First-principles data

Q: What does GLLB-SC give for a sheet of GaSbSeTe2?
A: The calculated minimum vertical band gap is 0.988 eV.

Task: estimate the HSE03 result for Ga$_2$GeSiO$_7$ (Cm).
Answer: calculated minimum vertical band gap 4.757 eV